{"compound": "akimotoite (MgSiO3)", "space_group": "R-3, no. 148", "system": "(0001) face, thickness t = 9.1 Å", "method": "RPBE+D3", "EA [eV]": 1.0}